First-principles data

We ran DFT-r2SCAN on a dangling bond on Si back-bonded to one Ge, one O and one Si near the interface between SiO2 and Si0.5Ge0.5(001) strained to the Si lattice (0.7 Å into the Si0.5Ge0.5 from interface 2, total charge 0, reaction: Si-H → bare Si + H on a nearby anion) (remark: one path at one site in one model; the same calculation in HSE06 missed its lab check) and found that its E_a,fwd is 3.19 eV, its activation energy of the reverse reaction is 0.55 eV and its reaction energy is 2.64 eV.

When a threefold-coordinated Ge atom with one dangling bond and three Ge neighbours, near the interface between Al2O3 and Ge(001) (0.7 Å into the Ge from interface 1, the upper (001) face of Ge against Al2O3, total charge 0, reaction: Ge-H + H′2 → Ge-H′ + HH′) is calculated with r²SCAN+rVV10 (remark: one path at one site in one model; an end point may not be fully relaxed; more than one step, with one saddle converged; the path dips below its start; HSE06 and r2SCAN have different tops; not checked against measurements), the E_a,fwd is 0.87 eV.

We ran HISS on an O vacancy near the interface of orthorhombic HfO2(100) on amorphous SiO2 (0.7 Å into the orthorhombic HfO2 from interface 1, total charge +2, reaction: H in the O vacancy + H on a nearby anion → the vacancy + H2) (remark: one path at one site in one model; not checked against measurements) and found that its E_a,fwd is 1.25 eV, its activation energy of the reverse reaction is 0.28 eV and its reaction energy is 0.97 eV.

We ran DFT-HSE06 on an O vacancy near the interface of amorphous La2O3 on amorphous SiO2 (1.2 Å into the amorphous SiO2 from interface 1, total charge 0, reaction: Si-Si + H2O → Si-OH + H-Si) (remark: one path at one site in one model; a route with other bond changes is lower; the reactants have a lower arrangement; not checked against measurements) and found that its E_a,fwd is 1.71 eV.

When an As dangling bond (backed by three Ga) near the interface of HfO2 on GaAs(110) (1.2 Å into the GaAs from interface 2, the lower (110) face of GaAs against HfO2, total charge 0, reaction: As• + NH3 → As-NH2 + H) is calculated with DFT-HSE06 (remark: one path at one site in one model; the released atom ends up bonded, not free; not checked against measurements), the E_a,fwd is 2.28 eV, the activation energy of the reverse reaction is 0.33 eV and the reaction energy is 1.95 eV.

We ran HISS on an N dangling bond (backed by two Ga and one Al) near the interface of Si3N4 on the polar faces of Al0.25Ga0.75N (0.9 Å into the Al0.25Ga0.75N from interface 2, the N face, (000-1), of Al0.25Ga0.75N against Si3N4, total charge +1, reaction: N-H + H on an anion → bare N + H2) (remark: one path at one site in one model; a lower spin state wasn't relaxed; not checked against measurements) and found that its E_a,fwd is 6.06 eV.

When an N vacancy near the interface of pseudomorphic Al0.25Ga0.75N on GaN(0001) (0.9 Å into the GaN from interface 2, the N face, (000-1), of GaN against Al0.25Ga0.75N, total charge +1, reaction: the N vacancy + H2 → 2 H on its cations) is calculated with DFT-HSE06 (remark: one path at one site in one model; the H2 is bound to the site; not checked against measurements), the E_a,fwd is 0.19 eV, the activation energy of the reverse reaction is 1.84 eV and the reaction energy is -1.65 eV.

We ran HISS on a regular Si-O bond adjacent to the SiO2/Si(001) interface (0.5 Å into the Si from interface 1, total charge 0, reaction: Si-O + H2O → Si-OH + H-O) (remark: one path at one site in one model; not checked against measurements) and found that its E_a,fwd is 1.66 eV, its activation energy of the reverse reaction is 0.80 eV and its reaction energy is 0.86 eV.

We ran HISS on a regular silicon–oxygen bond near the interface of SiO2 on Si0.75Ge0.25(001) strained to silicon (0.8 Å into the amorphous SiO2 from interface 1, total charge 0, reaction: Si-O + HF → Si-F + H-O) (remark: one path at one site in one model; not checked against measurements) and found that its E_a,fwd is 1.78 eV, its activation energy of the reverse reaction is 0.40 eV and its reaction energy is 1.38 eV.

When an oxygen vacancy close to the interface between amorphous SiO2 and (-201) β-Ga2O3 (0.9 Å into the β-Ga2O3 from interface 2, total charge +1, reaction: H in the O vacancy → the vacancy + H on a nearby anion) is calculated with DFT-r2SCAN (remark: one path at one site in one model; not checked against measurements), the E_a,fwd is 1.51 eV.

When near-interface O vacancy in HfSiO4/Si(001) (0.4 Å into the amorphous HfSiO4 from interface 1, the upper (001) face of Si against HfSiO4, total charge 0, reaction: the O vacancy + H2 → 2 H on its cations) is calculated with HISS (remark: one path at one site in one model; not checked against measurements), the E_a,fwd is 0.95 eV, the activation energy of the reverse reaction is 1.20 eV and the reaction energy is -0.25 eV.

When an O vacancy near the interface of amorphous HfO2 on amorphous InGaZnO4 (5.6 Å into the amorphous HfO2 from interface 2, total charge +2, reaction: H in the O vacancy + H on a nearby anion → the vacancy + H2) is calculated with HISS (remark: one path at one site in one model; the H2 is bound to the site; only one step of a longer route, starting from an intermediate; not checked against measurements), the E_a,fwd is 0.22 eV.